Simulation summary

According to DD-PBE0 on HSE06 geometries, Se on O's site in monoclinic ZrO2 (P21/c) (charge +1, spin 1/2, on the O site with 3 Zr at a mean 2.09 Å, about C1 symmetry, nucleus: O with 4 Zr at 2.18 to 2.28 Å, 2.85 Å from the atom with the most spin) (remark: this charge is never the stable one) has an isotropic hyperfine interaction with the oxygen-17 nucleus of -23.9 MHz, a ¹⁷O anisotropic hfi parameter (A∥ − a)/2 of -8.86 MHz, a ¹⁷O nuclear quadrupole coupling e²Qq/h of -0.65 MHz and a Voronoi spin population of the atom of 0.062 electrons.
At the PBEsol on HSE06 geometries level, the Ta_Hf-Si_Hf complex in monoclinic HfO₂ (charge 0, spin 1/2, about C1 symmetry, nucleus: O with 1 Ta at 2.04 Å and 2 Hf at 2.10 to 2.14 Å, 2.77 Å from the atom with the most spin) shows an isotropic hyperfine interaction with the oxygen-17 nucleus of -38.1 MHz, a ¹⁷O anisotropic hfi parameter (A∥ − a)/2 of -3.08 MHz, a ¹⁷O nuclear quadrupole coupling e²Qq/h of -1.39 MHz and a Voronoi spin population of the atom of 0.045 electrons.
At the r2SCAN on HSE06 geometries level, the Mg_Al-Mg_Al complex in corundum (Al₂O₃) (charge +1, spin 3/2, about C1 symmetry, nucleus: O with 3 Al at 1.86 to 2.19 Å and 1 Mg at 1.97 Å, 2.95 Å from the atom with the most spin) (remark: the ground state is unsure; in a test radical the isotropic part was over 25% off the all-electron value) shows an isotropic hyperfine interaction with the oxygen-17 nucleus of -21.7 MHz and a ¹⁷O anisotropic hfi parameter (A∥ − a)/2 of -28.2 MHz.
According to r2SCAN on HSE06 geometries, the Y_Zr-Ta_Hf complex in ZrHfO₄ (Pc, No. 7) (polar orthorhombic phase, Hf and Zr in alternate (001) planes, charge -1, spin 1/2, about C1 symmetry, nucleus: O with 1 Ta at 2.14 Å, 2 Zr at 2.14 to 2.28 Å and 1 Hf at 2.22 Å, 2.14 Å from the atom with the most spin) (remark: in a test radical the isotropic part was over 25% off the all-electron value) has an isotropic hyperfine interaction with the oxygen-17 nucleus of -2.31 MHz and a ¹⁷O anisotropic hfi parameter (A∥ − a)/2 of -3.08 MHz.